With TASK, we obtain for Sn substituting for Zn near the a-Al2O3/a-InGaZn4O7 interface (2.7 Å deep in the a-InGaZn4O7 layer measured from interface 2, bonded to 4 O) (remark: one site in one model; a metastable level in HSE06; the glass itself may hold the carrier; not converged with the cell's size; the same calculation in HSE06 missed its lab check) a Fermi level above the amorphous InGaZn4O7 VBM at which charge states +1 and 0 have equal formation energy of 0.74 eV.

With DD-PBE0 on HSE06 geometries, we obtain for a Fe dopant on a Si site in zinc-blende SiGe (an ordered alloy, charge -1, spin 5/2, about Td symmetry, nucleus: Fe with 4 Ge at 2.43 Å, part of the defect and with the most spin) (remark: transition-metal guests' couplings missed their lab check; the ground state is unsure; the orbital term is left out, and may be large) an isotropic hyperfine constant a of iron-57 of -4.39 MHz and an anisotropic ⁵⁷Fe hyperfine coupling constant b (A∥ = a + 2b) of 0.00 MHz.